At the rev-vdW-DF2 level, monoclinic TaW2S6 [Cm] (uniaxially strained by -1.6% along [010]) shows a V/N of 18.1 Å^3/atom. At the hybrid DFT (HSE06) level, Ti2Nb2IrCu [P4/mmm] shows a V/N of 15.8 Å^3/atom. At the DFT-PBEsol level, MgPt4Zn3 [I4/mmm] shows a V/N of 14.3 Å^3/atom. At the PET-OMat-S (machine-learned potential) level, NbMnFe [Imma] (+2% uniaxial strain along [100]) shows a V/N of 13.2 Å^3/atom.